First-principles data

With HSE06-D3(BJ), we obtain for the band of the rock of CH3 bonded to Si (mixed with the motion of the slab's own bonds; the 3rd highest in wavenumber of 3 such; one mode per cell) at the reacting site after the step O-H* + SiMe3(NMe2) → O-SiMe3* + HNMe2 on α-cristobalite SiO2(101) with 4.9 single silanols per nm² (1.6 nm² cell) (remark: not checked against measurements; the product may have lower forms; less sure, as it couples to atoms that were held) an IR intensity per cell with the field normal to the surface of 0.8 km/mol.